Computed values

compound  system  theory  remark  result
α-cristobalite SiO2(101) with a single-silanol density of 4.9 nm⁻²  reaction O-SiH2(NEt2)* + H2O2 → O-SiH2(OOH)* + HNEt2 (co-reactant's ligand exchange; following O-H* + SiH2(NEt2)2 → O-SiH2(NEt2)* + HNEt2; the grafted Si is bonded to one O of the surface), slab area 1.63 nm² per cell  r2SCAN+rVV10  -  highest occupied orbital energy E_HOMO of the unreacted slab (vacuum level at zero) -6.24 eV; lowest unoccupied eigenvalue of the slab prior to the step (E_vac = 0) -1.05 eV
β-Si3N4(0001) functionalized with 6.0 NH2 and 6.0 NH per square nanometer  reaction N-H* + N-Ta(NMe2)4* → (N)2Ta(NMe2)3* + HNMe2 (later ligand exchange; following N-H* + Ta(NMe2)5 → N-Ta(NMe2)4* + HNMe2; the grafted Ta is bonded to one NH of the surface), slab area 1.50 nm² per cell  r2SCAN+rVV10  may be largely strain  post-reaction HOMO level of the slab relative to E_vac (any gaseous by-product removed) -4.21 eV; slab LUMO energy relative to vacuum after the reaction step (any gaseous product removed) -1.51 eV; outward dipole of the supercell after the reaction and removal of any gaseous by-product, minus that of the pre-reaction surface 0.21 e Å
(111)-oriented silicon in which every top surface atom carries one H atom  etch step (*Si)GeBr3 + Br2(g) → *SiBr + GeBr4(g) (Br2 breaking the last Ge-Si back bond), supercell cross-section 1.15 nm²  r2SCAN+rVV10  its k-points omit Γ, so the gap may be too wide  slab valence band maximum (VBM) including surface states, relative to vacuum, before reaction -5.66 eV; vacuum-referenced lowest unoccupied eigenvalue of the slab prior to the step -4.23 eV; E_HOMO of the reacted slab (E_vac = 0, any gas product removed) -5.25 eV; lowest unoccupied energy level of the slab relative to vacuum after the reaction step and removal of any gaseous product -3.82 eV